Calculated properties

Calculations on Cs2RbGaF6 (space group R-3) with vdW-DF yield a ΔE_f of -3.2 eV/atom.

With MACE-MPA-0 (machine-learned potential), we obtain for LiCaP (space group P63/mmc) a ΔE_f of -1.0 eV/atom.

With r2SCAN, we obtain for Tl₄InBr₃I₂ (space group C2/m) a ΔE_f of -0.9 eV/atom.

Calculations on MgSc2Zr (space group P4mm) with LDA yield a ΔE_f of 0.0 eV/atom.